DFT results

## cubic intermetallic Ta₃Nb (Fm3̄m)
LAK results
remark: doubtful: it includes the strain energy of another functional's geometry
ΔE_mix vs. Im3̄m Nb and Im3̄m Ta: 5.772 meV per atom